{"formula": "Al2AsI", "sg": "Cm", "xc": "rVV10", "density [g/cm³]": 3.621, "mean distance to the nearest neighbour [Å]": 2.571, "lattice constant a [Å]": 16.41, "lattice constant b [Å]": 4.120, "lattice constant c [Å]": 10.88, "β of the conventional cell [°]": 107.0}
{"formula": "Ca3MgF8", "sg": "Pm-3m", "xc": "r2SCAN", "density [g/cm³]": 3.260, "mean distance to the nearest neighbour [Å]": 2.248, "lattice constant a [Å]": 5.325, "mean distance from Ca to its 8 nearest neighbours [Å]": 2.337, "mean distance from Mg to its 8 nearest neighbours [Å]": 2.218}
{"formula": "Sb3As4P", "sg": "R3m", "xc": "PBEsol", "density [g/cm³]": 6.071, "mean distance to the nearest neighbour [Å]": 2.564, "lattice constant a [Å]": 7.928, "lattice constant c [Å]": 10.49, "mean distance from P to its 3 nearest neighbours [Å]": 2.429, "mean distance from Sb to its 3 nearest neighbours [Å]": 2.742}
{"formula": "Sn3PbSe4", "sg": "Pm-3m", "xc": "PBEsol", "density [g/cm³]": 6.811, "mean distance to the nearest neighbour [Å]": 2.992, "lattice constant a [Å]": 5.985, "mean distance from Pb to its 6 nearest neighbours [Å]": 2.992, "mean distance from Sn to its 6 nearest neighbours [Å]": 2.992}
{"formula": "ordered GeS0.5Te0.25Se0.25", "sg": "Pm", "xc": "rVV10", "density [g/cm³]": 4.654, "mean distance to the nearest neighbour [Å]": 2.538, "lattice constant a [Å]": 4.590, "lattice constant b [Å]": 3.923, "lattice constant c [Å]": 11.12, "β of the conventional cell [°]": 91.01}
{"formula": "ordered Ta1.5Nb0.5O5", "sg": "Pm", "xc": "r2SCAN", "density [g/cm³]": 5.464, "mean distance to the nearest neighbour [Å]": 1.859, "lattice constant b [Å]": 3.563, "lattice constant c [Å]": 12.12, "β of the conventional cell [°]": 90.01, "mean distance from Ta to its 5 nearest neighbours [Å]": 1.927}
{"formula": "TiAl2GaO6", "sg": "R3", "xc": "PBEsol", "density [g/cm³]": 4.733, "mean distance to the nearest neighbour [Å]": 1.903, "lattice constant a [Å]": 4.937, "lattice constant c [Å]": 13.34, "mean distance from Al to its 6 nearest neighbours [Å]": 1.934, "mean distance from Ga to its 6 nearest neighbours [Å]": 2.015}
{"formula": "ordered Ge0.25Si0.75C", "sg": "P3m1", "xc": "PBE", "density [g/cm³]": 3.807, "mean distance to the nearest neighbour [Å]": 1.838, "lattice constant a [Å]": 3.132, "lattice constant c [Å]": 10.52, "mean distance from Ge to its 4 nearest neighbours [Å]": 2.075, "mean distance from C to its 4 nearest neighbours [Å]": 1.886}